DD-RSH-CAM run on silicon carbodiimide nitride (Si2CN4) (space group Aea2), Ba_C (remark: this charge state isn't settled) finished: nearest-neighbor Ba-N distance (charge state +1) = 2.67 angstrom, off-center displacement of Ba (charge state +1) = 2.01 angstrom, nearest-neighbor Ba-N distance (charge state -1) = 2.45 angstrom, off-center displacement of Ba (charge state -1) = 1.90 angstrom, nearest-neighbor Ba-N distance (charge state -2) = 2.26 angstrom, off-center displacement of Ba (charge state -2) = 1.72 angstrom